DFT results

Calculations on HfCl4 adsorbed on fluorinated β-Ga2O3(010), with 2.9 terminal F and 8.7 bridging F per nm² (coverage 0.73 per nm², intact) with HSE06-D3//r²SCAN+rVV10 (remark: not checked against measurements; the surface is metastable, as it has a lower form; at best metastable, as a reacted form is lower in r2SCAN+rVV10; a bond of the surface opens) yield a binding energy to the surface (negative if bound) of -2.13 eV.
With RPBE//rev-vdW-DF2, we obtain for adsorbed CH₃CH₂CH₂CH₃ on Ir(211) (remark: the same calculation in rev-vdW-DF2 missed its lab check) a ΔE_ads (negative for stable adsorption) of 0.25 eV and a ΔEf [CH₄(g)/H₂(g) reference] of 2.63 eV.
With RPBE-D3//r²SCAN+rVV10, we obtain for NH₃ adsorbed on silicon (100)-(2×1) terminated with one H per dimer atom (undissociated, 0.85 molecules/nm²) (remark: not checked against measurements) a binding energy to the surface (negative if bound) of -0.22 eV.
With HSE06-D3//r²SCAN+rVV10, we obtain for MgCp2 adsorbed on bare AlN(10-10) (undissociated, 1.08 molecules/nm²) (remark: not checked against measurements; partly dissociated, with a bond stretched by over 18%) a binding energy to the surface (negative if bound) of -3.93 eV.
Calculations on adsorbed C₂H₄ on Co(0001) with RPBE//rev-vdW-DF2 (remark: the same calculation in rev-vdW-DF2 missed its lab check) yield a ΔE_ads (negative for stable adsorption) of -0.28 eV and a ΔEf [CH₄(g)/H₂(g) reference] of 2.15 eV.
With RPA@PBEsol//r²SCAN+rVV10, we obtain for HF adsorbed on hydroxylated m-HfO₂(1̄11), 2.3 terminal + 2.3 bridging OH nm⁻² (undissociated, 0.76 molecules/nm²) (remark: not checked against measurements; at best metastable, as a reacted form is lower in r2SCAN+rVV10) a binding energy to the surface (negative if bound) of -0.54 eV.
With HSE06-D3//r²SCAN+rVV10, we obtain for Ti(OiPr)4 adsorbed on hydroxylated α-Al2O3(0001), with 15.3 bridging OH per nm² (undissociated, 0.73 molecules/nm²) (remark: not checked against measurements) a binding energy to the surface (negative if bound) of -1.81 eV.
Calculations on Ni(iPr-amd)2 adsorbed on Ni-terminated δ-Ni2Si(100) (axes b < a < c) (iPr-amd: N,N'-diisopropylacetamidinate) with rev-vdW-DF2 (remark: this method missed its lab check) yield a ΔE_ads (negative for stable adsorption) of -3.20 eV and a ΔE_form (ref. Ni(s), CH₄(g), NH₃(g), H₂(g)) of 11.79 eV.